We ran r²SCAN on Li3PaU2S6 in C2/m and found that its Pa 6d orbital occupancy per atom is 2.6, its Pa 5f orbital occupancy per atom is 1.8, its occupied Pa 5f band centre relative to E$_F$ is -1.52 eV, its U 6d orbital occupancy per atom is 2.3, its U 5f orbital occupancy per atom is 3.0 and its occupied U 5f band centre relative to E$_F$ is -1.05 eV.